First-principles data

## tetragonal ZrZn6Ba6S14 [I4/mcm, tetragonal], 300 K
r2SCAN+rVV10 results
median mean free path Λ of thermal energy carriers: 19 nm
median heat-carrier speed: 2.4 km/s
median lifetime of heat-carrying phonons: 7.7 ps